{"compound": "Ca₄PBr₅", "space_group": "C2/m, monoclinic", "method": "HSE06", "computed minimum vertical gap between the valence and conduction bands [eV]": 2.97}
{"compound": "BaKSb", "space_group": "P6̄2m, hexagonal", "method": "HSE06", "computed minimum vertical gap between the valence and conduction bands [eV]": 1.21}
{"compound": "AgBC₄N₄ (silver tetracyanoborate)", "space_group": "P4̄3m, cubic", "method": "HSE06", "computed minimum vertical gap between the valence and conduction bands [eV]": 6.09}
{"compound": "Ta₂LaSbO₉", "space_group": "Cmcm, orthorhombic", "method": "HSE06", "computed minimum vertical gap between the valence and conduction bands [eV]": 4.63}
{"compound": "InVO₈Se₂", "space_group": "Pm, monoclinic", "method": "HSE06", "computed minimum vertical gap between the valence and conduction bands [eV]": 3.19, "computed electronic band gap Eg with SOC included [eV]": 3.18}
{"compound": "Sr₄Ba₃O₇", "space_group": "Immm, orthorhombic", "method": "HSE06", "computed minimum vertical gap between the valence and conduction bands [eV]": 3.86}
{"compound": "BiCdS2Cl", "space_group": "Pnma", "method": "HSE06", "computed minimum vertical gap between the valence and conduction bands [eV]": 2.82}
{"compound": "PdAgNaSe₂", "space_group": "Cmc2₁, orthorhombic", "method": "HSE06", "computed minimum vertical gap between the valence and conduction bands [eV]": 1.39}